formula; space group; case; functional; remark; result
tetragonal CoPt₂(100) surface; #139; 4.0 Å thin film; HISS; -; work function 4.50 eV
monoclinic Rb₂Cu₂HfTe₄(110) surface; #12; 11.9 Å thin film; HSE; -; EA 3.38 eV
InGa2AlSe4; P3m1; neutral Al-on-Se antisite (site 3 of 8), 48-atom cell; r2SCAN+D3(BJ); -; "average outward breathing displacement of the defect's nearest neighbours 0.061 Å; greatest distance moved by any host atom 0.154 Å"
monoclinic WIr₃Co₂(110) surface; #12; 5.1 Å thin film; HSE; -; theoretical energy band gap 0.00 eV
trigonal TiHf₄NbC₆; #156; substitutional P impurity at the C site (site 1 of 6), 1 out of 24; r2SCAN-L; doubtful: it includes the strain energy of another functional's geometry; substitutional energy 1.04 eV
orthorhombic W₇Ag; #65; -; vdW-DF3-opt2; -; mean density of states in a window of roughly ±0.2 eV centred on EF 0.501 states/eV per atom
tetragonal IrNi₅Zn₄; #123; -; PET-OMat-S (machine-learned potential); -; "shear modulus (VRH average) 73.13 GPa; Young's modulus (Voigt–Reuss–Hill average) 191.2 GPa; elastic modulus C11 261.4 GPa; elastic modulus C12 101.6 GPa; elastic modulus C13 142.5 GPa; elastic modulus C33 194.2 GPa"
YPd₂Ga; -; (100)-oriented film, approximately 7 Å thick, with Si on the outermost Ga sites; GGA-PBEsol; -; "average nearest-neighbour interatomic distance 2.579 Å; thickness between the outermost atoms 5.985 Å; dNN between a substituted site and the rest of the film 2.438 Å"